Task: estimate the r2SCAN meta-GGA result for PtAl35N36 (space group P3m1).
Answer: net magnetic moment μ 0.0 Bohr magnetons per atom

Q: What does r²SCAN+rVV10 give for Au3Pb2 (space group Fdd2, No. 43)?
A: The net magnetic moment μ is 0.0 Bohr magnetons per atom.

Task: estimate the r2SCAN meta-GGA result for Y4IrSi3 (space group Pmm2, No. 25) (remark: the magnetic order is undecided).
Answer: net magnetic moment μ 0.1 Bohr magnetons per atom

Task: estimate the HSE06 hybrid DFT result for ordered Cd0.2Zn0.8S (space group P3m1, No. 156).
Answer: net magnetic moment μ 0.0 Bohr magnetons per atom

Q: What does r²SCAN+rVV10 give for SbAs3Se6 (space group P21, No. 4)?
A: The net magnetic moment μ is 0.0 Bohr magnetons per atom.

Q: What does r2SCAN meta-GGA give for HfZr2N4 (space group Pnma, No. 62)?
A: The net magnetic moment μ is 0.0 Bohr magnetons per atom.

Q: What does r2SCAN meta-GGA give for PtGaO4 (space group I41md, No. 109)?
A: The net magnetic moment μ is 0.2 Bohr magnetons per atom.

Task: estimate the r²SCAN+rVV10 result for Mn2Ni (space group I4/mmm).
Answer: net magnetic moment μ 0.0 Bohr magnetons per atom

Task: estimate the r2SCAN meta-GGA result for HfTi5N6 (space group C2/m).
Answer: net magnetic moment μ 0.0 Bohr magnetons per atom

Task: estimate the r²SCAN+U+rVV10 result for ZnMnO3 (space group R-3, No. 148).
Answer: net magnetic moment μ 0.6 Bohr magnetons per atom

Task: estimate the r²SCAN+rVV10 result for Bi3AuSe2 (space group Cmmm, No. 65).
Answer: net magnetic moment μ 0.0 Bohr magnetons per atom

Task: estimate the HSE06 hybrid DFT result for luzonite-type In0.25Ga0.75N.
Answer: net magnetic moment μ 0.0 Bohr magnetons per atom

Q: What does r²SCAN+rVV10 give for MgSn2As2 (space group R-3m)?
A: The net magnetic moment μ is 0.0 Bohr magnetons per atom.

Q: What does r2SCAN meta-GGA give for CaPtP (space group I41md)?
A: The net magnetic moment μ is 0.0 Bohr magnetons per atom.

Task: estimate the r2SCAN meta-GGA result for YbMg (space group Pm-3m).
Answer: net magnetic moment μ 0.0 Bohr magnetons per atom

Task: estimate the r²SCAN+rVV10 result for KSn3As3 (space group Pnma, No. 62).
Answer: net magnetic moment μ 0.0 Bohr magnetons per atom